Calculated properties

formula & method & remark & thermochemical threshold energy at 0 K [eV] \\
\hline
the gas-phase dissociative ionization e⁻ + CdMe → Cd⁺ + CH3 + 2 e⁻ & ωB97M-V//ωB97X-D3(BJ) & not checked against measurements & 9.26 \\